Task: estimate the PBEsol ΔSCF on r2SCAN geometries result for the complex formed by interstitial hydrogen and phosphorus on the silicon site in tetragonal ZrSiO<sub>4</sub> [I4<sub>1</sub>/amd] (charge 0, atom: Zr with 8 O at 2.12 to 2.30 Å, 3.1 Å from the defect) (remark: such values missed their lab check, which had only other elements).
Answer: Zr 3d core-level shift relative to the perfect crystal -0.28 eV

Q: What does PBEsol ΔSCF on HSE06 geometries give for a Zr atom (bonded to 6 O at 2.03 to 2.31 Å; 2.5 Å from the defect's centre; 4.1 Å into the amorphous ZrO2 from the interface) at an O vacancy (charge +1; spin moment 1 μB; 5.6 Å into the amorphous ZrO2 from the interface) in a stack of amorphous ZrO<sub>2</sub> film on amorphous Al<sub>2</sub>O<sub>3</sub> (remark: atoms' shifts narrowly missed their lab check; one small model of the interface; the mean of any spin-split line; includes a wider rearrangement of the stack)?
A: The Zr 3d XPS peak shift toward higher binding energy from the average position inside the amorphous ZrO<sub>2</sub> before the defect is introduced is -0.57 eV.

Task: estimate the HSE06 ΔSCF on r2SCAN geometries result for Sc on Al's site next to Zr on Al's site in wurtzite AlN [P63mc] (charge +1, atom: Zr with 4 N at 2.03 to 2.06 Å, part of the defect) (remark: such values missed their lab check, which had only other elements).
Answer: Zr 3d BE shift referenced to the zirconium-on-aluminum defect with charge +1 -0.08 eV

Task: estimate the r2SCAN ΔSCF result for the complex formed by a vacant oxygen site and strontium on the hafnium site in ordered Hf<sub>0.5</sub>Zr<sub>0.5</sub>O<sub>2</sub> [Pc] (polar orthorhombic phase, Hf and Zr in alternate (001) planes, charge 0, on the O site with 2 Hf at 2.04 to 2.13 Å and 1 Zr at 2.17 Å, atom: Zr with 6 O at 2.01 to 2.18 Å, 2.4 Å from the defect) (remark: such values missed their lab check, which had only other elements).
Answer: Zr 3d core-level shift relative to the perfect crystal 0.02 eV, initial-state component of the zirconium 3d XPS chemical shift, referenced to the defect-free host 0.03 eV and final-state term of the Zr 3d CLS (referenced to the defect-free bulk) -0.01 eV

Q: What does HSE06 ΔSCF on r2SCAN geometries give for the complex formed by zirconium on the gallium site and zinc on the gallium site in beta-Ga<sub>2</sub>O<sub>3</sub> [C2/m] (charge 0, on the Ga site with 6 O at 1.94 to 2.07 Å, atom: Zr with 6 O at 1.97 to 2.23 Å, part of the defect) (remark: such values missed their lab check, which had only other elements)?
A: The Zr 3d BE shift referenced to the zirconium-on-gallium defect with charge +1 is -0.58 eV.